First-principles data

crystal	space group	case	method	remark	result
cubic K$_2$NaIrF$_6$	Fm$\bar{3}$m	-	HSE06	-	computed band gap 4.58 eV
Zr3TiC	Pm-3m	-	PBEsol	without LO-TO splitting	highest zone-center phonon frequency 547 cm⁻¹
In3Al2As5	I-4m2	-	HSE06	-	computed smallest direct gap 1.171 eV
hexagonal Co$_6$ZnGaSn$_4$	P6/mmm	-	HSE12s	-	net magnetic moment 0.98 μB per atom
rhombohedral Ti$_2$CS	R3m	-	PBEsol	-	mean Fermi velocity 3.276 10⁵ m/s; Drude plasma energy (mean over directions) 1.547 eV; Drude plasma energy (in the basal plane) 1.680 eV; Drude plasma energy (along c) 1.239 eV; resistivity times mean free path, ρλ (mean over directions) 73.60 10⁻¹⁶ Ω m²; resistivity times mean free path, ρλ (in the basal plane) 61.21 10⁻¹⁶ Ω m²
trigonal In$_2$Ga$_4$As$_3$Sb$_3$	P3m1	-	PBEsol	-	shear modulus (Hill average) 29.60 GPa; Young's modulus (Hill average) 75.21 GPa; elastic constant C11 98.86 GPa; elastic constant C12 35.78 GPa; elastic constant C13 28.40 GPa; elastic constant C33 108.4 GPa
RbScGeCl6	P312	-0.75% biaxial strain in the (10-10) plane	DSH	-	computed smallest direct gap 6.319 eV
orthorhombic InGa$_6$P$_7$	Imm2	+2.4% biaxial strain in the (001) plane	HSE06	-	computed smallest direct gap 2.092 eV
cubic MnSnF$_6$	Fm$\bar{3}$m	-	r²SCAN	not the ground state	formation energy -2.81 eV per atom
Ga2AlNSb2	I-4m2	-	LDA	-	lowest optical phonon at the zone centre (negative if imaginary) -236.5 cm⁻¹
hexagonal HfNbCSn	P6$_3$mc	-	MACE-MPA-0 (machine-learned potential)	without LO-TO splitting	highest zone-center phonon frequency 489 cm⁻¹
monoclinic GeSH$_2$	Cm	-	HSE06	-	computed band gap 3.08 eV